First-principles data

At the r2SCAN+rVV10 with HSE06 band edges level, LaFeO3 (100) on MgAl2O4 (110) shows a valence-band offset (LaFeO3 minus MgAl2O4) of 0.99 eV and a conduction-band offset (LaFeO3 minus MgAl2O4) of -2.63 eV.
According to r2SCAN+rVV10 with HSE06 band edges, P-4m2 AlGaAs2(112) [zincblende (110)] on Fd-3m ZnGa2O4(110) has a valence-band offset (AlGaAs2 minus ZnGa2O4) of 2.98 eV and a conduction-band offset (AlGaAs2 minus ZnGa2O4) of 0.31 eV.
At the r2SCAN+rVV10 with HSE06 band edges level, BaCO3 (101) on SrTiO3 (100) shows a valence-band offset (BaCO3 minus SrTiO3) of -0.51 eV and a conduction-band offset (BaCO3 minus SrTiO3) of 2.42 eV.
According to r2SCAN+rVV10 with HSE06 band edges, La2Si2O7 (011) on rhombohedral BaTiO3 (11-20) has a valence-band offset (La2Si2O7 minus BaTiO3) of -0.69 eV and a conduction-band offset (La2Si2O7 minus BaTiO3) of 2.59 eV.
At the r2SCAN+rVV10 with HSE06 band edges level, BiO2 (100) on SeO2 (100) shows a valence-band offset (BiO2 minus SeO2) of 2.66 eV and a conduction-band offset (BiO2 minus SeO2) of -0.05 eV.
At the r2SCAN+rVV10 with HSE06 band edges level, hexagonal Si3N4 (10-10) on Bi2S3 (100) shows a valence-band offset (Si3N4 minus Bi2S3) of -0.31 eV.
According to r2SCAN+rVV10 with HSE06 band edges, CuGaSe2 (110) on MgGeP2 (110) (remark: not checked against measurements) has a valence-band offset (CuGaSe2 minus MgGeP2) of 0.41 eV and a conduction-band offset (CuGaSe2 minus MgGeP2) of -0.31 eV.
At the r2SCAN+rVV10 with HSE06 band edges level, P2O5 (100) on RuSi (100) shows a valence-band offset (P2O5 minus RuSi) of -6.52 eV and a conduction-band offset (P2O5 minus RuSi) of 0.39 eV.
At the r2SCAN+rVV10 with HSE06 band edges level, Fd-3m Si(100) on Fm-3m PbS(100) shows a valence-band offset (Si minus PbS) of -0.22 eV.
At the r2SCAN+rVV10 with HSE06 band edges level, F-43m ZrCoBi(110) on Fm-3m K2O(110) shows a valence-band offset (ZrCoBi minus K2O) of 2.68 eV and a conduction-band offset (ZrCoBi minus K2O) of 0.76 eV.
At the HSE06 level, GaP (110) on AgAlS2 (110) (remark: this method missed its lab check) shows a valence-band offset (GaP minus AgAlS2) of 1.04 eV and a conduction-band offset (GaP minus AgAlS2) of 0.07 eV.
At the r2SCAN+rVV10 with HSE06 band edges level, C2/c LaNbO4(010) on R-3m NaInSe2(01-12) shows a valence-band offset (LaNbO4 minus NaInSe2) of -1.11 eV and a conduction-band offset (LaNbO4 minus NaInSe2) of 2.37 eV.
At the r2SCAN+rVV10 level, cubic CdS (100) on AlInAs2 (001) [zincblende (100)], fit 4 (remark: not checked against measurements) shows a valence-band offset (CdS minus AlInAs2) of -0.88 eV and a conduction-band offset (CdS minus AlInAs2) of -0.50 eV.
According to r2SCAN+rVV10 with HSE06 band edges, F-43m YNiBi(110) on Fd-3m C(110) has a valence-band offset (YNiBi minus C) of 1.34 eV and a conduction-band offset (YNiBi minus C) of -3.75 eV.
At the r2SCAN+rVV10 with HSE06 band edges level, InGaP2 (001) [zincblende (100)] on cubic PbTiO3 (100) shows a valence-band offset (InGaP2 minus PbTiO3) of 1.50 eV and a conduction-band offset (InGaP2 minus PbTiO3) of 0.58 eV.
According to r2SCAN+rVV10 with dielectric-dependent hybrid r2SCAN band edges, P-4m2 CdZnTe2(100) [zincblende (110)] on F-43m GaSb(110) (remark: not checked against measurements) has a valence-band offset (CdZnTe2 minus GaSb) of -0.86 eV and a conduction-band offset (CdZnTe2 minus GaSb) of 0.37 eV.
According to r2SCAN+rVV10 with HSE06 band edges, F-43m CdS(100) on P4/nmm SnO(001) has a valence-band offset (CdS minus SnO) of -1.16 eV and a conduction-band offset (CdS minus SnO) of 0.71 eV.
According to r2SCAN+rVV10 with HSE06 band edges, I-42d CuAlSe2(110) on F-43m ZnSe(110) has a valence-band offset (CuAlSe2 minus ZnSe) of 0.37 eV.
At the r2SCAN+rVV10 with HSE06 band edges level, R-3m NaYS2(10-14) on P-4m2 AlInP2(001) [zincblende (100)] shows a valence-band offset (NaYS2 minus AlInP2) of -1.33 eV and a conduction-band offset (NaYS2 minus AlInP2) of -0.34 eV.
According to r2SCAN+rVV10 with HSE06 band edges, AlGaAs2 (100) [zincblende (110)] on CaPdF6 (01-12) has a valence-band offset (AlGaAs2 minus CaPdF6) of 3.21 eV and a conduction-band offset (AlGaAs2 minus CaPdF6) of 0.52 eV.
According to r2SCAN+rVV10 with HSE06 band edges, Bi2GeTe4 (0001) on MgB7 (001) has a valence-band offset (Bi2GeTe4 minus MgB7) of 0.68 eV.
According to r2SCAN+rVV10 with HSE06 band edges, Zn3Mo2O9 (001) on LuNbO4 (010) has a valence-band offset (Zn3Mo2O9 minus LuNbO4) of 0.72 eV and a conduction-band offset (Zn3Mo2O9 minus LuNbO4) of -0.08 eV.
According to r2SCAN+rVV10 with HSE06 band edges, P21/c La2Si2O7(001) on P42/mnm MgF2(101) has a valence-band offset (La2Si2O7 minus MgF2) of 2.96 eV and a conduction-band offset (La2Si2O7 minus MgF2) of 0.28 eV.
According to r2SCAN+rVV10 with HSE06 band edges, I-42d CdGeAs2(110) on F-43m AlAs(110) (remark: not checked against measurements) has a valence-band offset (CdGeAs2 minus AlAs) of 0.65 eV and a conduction-band offset (CdGeAs2 minus AlAs) of -0.88 eV.